Q: What does LAK on r2SCAN geometries give for an In atom (bonded to 5 O; to 6 O without the defect; 2.42 Å from the defect) at an O vacancy (charge +2; the missing O was bonded to 1 In, 1 Ga and 2 Zn; nearest metals Ga at 2.0 Å, Zn at 2.1 Å, Zn at 2.2 Å, In at 2.4 Å and Ga at 3.5 Å) in a-InGaZnO4 (remark: such values missed their lab check, which had only other elements; a learned potential made the glass)?
A: The quadrupole coupling C_Q of ¹¹⁵In is 246 MHz.